formula & space group & case & method & remark & result \\
\hline
WS₂ & - & S recoil, 2H polytype, bonded to 3 W, 150-atom cell at 0 K, r2SCAN+rVV10 lattice, recoil about 3° off [0001] and 47° from a bonded neighbour, impact parameter 0.2 Å to the S atom 3.1 Å ahead, single trajectory at 35.7 eV recoil energy & HSE06 on r2SCAN geometries & not checked against measurements; may be off, as a trajectory didn't conserve energy well & max. PE over trajectory frames (perfect lattice taken as zero) 29.85 eV \\
ZnGaInO₄ & - & O recoil, layered, Ga/Zn-ordered structure, axes b < a < c, bonded to 3 In and 1 Zn, 182-atom cell at 0 K, kicked along [-0.74 1 -0.52], 51° from pointing at a bonded neighbour, on a line that passes 0.7 Å from the Ga atom 3.8 Å ahead, one trajectory after a recoil of 17.2 eV & r2SCAN meta-GGA & not checked against measurements; may be off, as a trajectory didn't conserve energy well; may depend on the k-points and the cell's size & max. PE over trajectory frames (perfect lattice taken as zero) 12.39 eV \\
Si₃N₄ & - & Si recoil, β-Si₃N₄ structure, PKA coordinated by 4 N, 182-atom supercell, 0 K, recoil direction ~3° from [0001] and 31° from the direction to a bonded neighbor, impact parameter 0.1 Å with the Si atom 2.9 Å ahead, single trajectory at a PKA energy of 106 eV & r2SCAN molecular dynamics & - & potential energy relative to the perfect crystal at 36.84 fs 59.23 eV; potential energy relative to the perfect crystal at 55.32 fs 75.06 eV; potential energy relative to the perfect crystal at 83.38 fs 67.69 eV; potential energy relative to the perfect crystal at 123.72 fs 56.89 eV; potential energy relative to the perfect crystal at 183.8 fs 54.97 eV; potential energy relative to the perfect crystal at 276.33 fs 43.58 eV \\
HfO2 & - & recoiling Hf atom, monoclinic baddeleyite structure, axes a < b < c, β = 99°, bonded to 7 O, 192-atom cell at 0 K, kicked about 3° off the line of one of its bonds, away from that neighbour, 16° from pointing at a bonded neighbour, 68° from the c axis, on a line that passes 0.6 Å from the O atom 2.1 Å ahead, one trajectory after a recoil of 61.6 eV & r2SCAN meta-GGA & not checked against measurements & max. PE over trajectory frames (perfect lattice taken as zero) 42.58 eV \\
InP & F4̄3m, No. 216 & In recoil, PKA coordinated by 4 P, 144-atom supercell, 0 K, recoil direction [-1 -0.72 0.65], 11° from the direction to a bonded neighbor, impact parameter 0.5 Å with the P atom 2.5 Å ahead, single trajectory, PKA energy 17.2 eV & r2SCAN molecular dynamics & - & potential energy relative to the perfect crystal at 7.21 fs 0.91 eV; potential energy relative to the perfect crystal at 11.57 fs 2.58 eV; potential energy relative to the perfect crystal at 16.29 fs 4.46 eV; potential energy relative to the perfect crystal at 23.48 fs 4.30 eV; potential energy relative to the perfect crystal at 33.38 fs 4.09 eV; potential energy relative to the perfect crystal at 50.12 fs 7.30 eV \\
Si2N2O & - & recoiling O atom, sinoite structure, axes c < b < a, bonded to 2 Si, 200-atom cell at 0 K, kicked about 3° off [001], 79° from pointing at a bonded neighbour, on a line that passes 0.2 Å from the O atom 4.8 Å ahead, one trajectory after a recoil of 17.2 eV & HSE06 on r2SCAN geometries & not checked against measurements; may be off, as a trajectory didn't conserve energy well & max. PE over trajectory frames (perfect lattice taken as zero) 13.98 eV \\
GaInAs₂ & - & In recoil, CuAu-type ordered zincblende, As_4 first-neighbour shell, 144 atoms, T = 0 K, direction [-0.52 -0.3 1] at 24° to the closest bond, passing 1.1 Å from the As atom 2.4 Å ahead, one MD run with a 17.2 eV recoil & PBEsol on r2SCAN geometries & not checked against measurements & max. PE over trajectory frames (perfect lattice taken as zero) 12.40 eV \\
GaN & P6₃mc, No. 186 & N recoil, hexagonal wurtzite lattice, struck atom bound to 4 gallium atoms, cell of 192 atoms at 0 K, knocked away from one of them at roughly 3° to the bond line, 68° from heading straight for a bonded atom and 107° from the hexagonal axis, initial line of flight missing the nitrogen atom 4.3 Å ahead by 1.4 Å, a single recoil of 17.2 eV & r2SCAN molecular dynamics & - & potential energy relative to the perfect crystal at 2.92 fs 1.18 eV; potential energy relative to the perfect crystal at 3.66 fs 1.65 eV; potential energy relative to the perfect crystal at 5.14 fs 2.60 eV; potential energy relative to the perfect crystal at 8.24 fs 4.73 eV; potential energy relative to the perfect crystal at 11.57 fs 7.54 eV; potential energy relative to the perfect crystal at 17.44 fs 10.49 eV \\
GaP & F-43m & recoiling Ga atom, bonded to 4 P, 144-atom cell at 0 K, kicked along [1 1 0.17], 28° from pointing at a bonded neighbour, on a line that passes 0.5 Å from the Ga atom 3.8 Å ahead, one trajectory after a recoil of 35.7 eV & r2SCAN molecular dynamics & - & potential energy relative to the perfect crystal at 57.6 fs 17.44 eV; potential energy relative to the perfect crystal at 86.4 fs 22.83 eV; potential energy relative to the perfect crystal at 130.55 fs 26.90 eV; potential energy relative to the perfect crystal at 194.48 fs 25.86 eV; potential energy relative to the perfect crystal at 291.74 fs 22.76 eV; potential energy relative to the perfect crystal at 434.2 fs 19.21 eV \\
Sb₂Te₃ & - & Te recoil, tetradymite, 3 Sb neighbours, 140 atoms, 0 K, r2SCAN+rVV10 lattice, kick direction [0.09 0.91 -1 0.08], 16° off the nearest bond, impact parameter 0.8 Å at the Sb atom 2.9 Å downstream, one simulation after a 17.2 eV kick & r2SCAN meta-GGA & not checked against measurements & max. PE over trajectory frames (perfect lattice taken as zero) 10.39 eV \\
SiO₂ & - & Si recoil, α-quartz form, 0 K, 180-atom system, one knock-on event transferring 35.7 eV in the [0.27 -1 0.73 -0.64] direction to an atom with 4 bonded O neighbours, aimed 49° away from one, initial line of flight missing the O site 3.3 Å ahead by 1.2 Å & PBEsol on r2SCAN geometries & not checked against measurements & max. PE over trajectory frames (perfect lattice taken as zero) 27.14 eV \\
BN & - & N recoil, hexagonal BN structure, atom with 3 B neighbours, 192 atoms at 0 K, lattice from r2SCAN+rVV10, recoil direction [1 -0.55 -0.45 -0.43] (45° from a bond), passing 0.6 Å from the N atom 5.0 Å along the path, one run with a 24.8 eV recoil & r2SCAN molecular dynamics & - & potential energy relative to the perfect crystal at 2.43 fs 3.62 eV; potential energy relative to the perfect crystal at 3.67 fs 6.30 eV; potential energy relative to the perfect crystal at 5.65 fs 7.99 eV; potential energy relative to the perfect crystal at 7.88 fs 9.89 eV; potential energy relative to the perfect crystal at 12.05 fs 13.94 eV; potential energy relative to the perfect crystal at 17.11 fs 16.31 eV \\